Computed values

trigonal ZrSiC2 in P3m1 was studied in DFT-PBEsol (remark: without LO-TO splitting), where its highest optical phonon frequency at Γ equals 761 cm⁻¹.

rhombohedral RhNaO2 in R-3m (on the lattice of CuRhO2) was studied in DFT-PBEsol, where its mean distance to the closest neighbouring atom equals 1.953 Å and its mean distance between the sodium site and the 2 closest atoms equals 1.945 Å.

FeSi-type AlPd was studied in PET-OMAD-S (machine-learned potential), where its bulk modulus equals 151 GPa.

tetragonal AlYN2 in P4/nmm was studied in MACE-MPA-0 (machine-learned potential), where its formation enthalpy equals -1.26 eV/atom.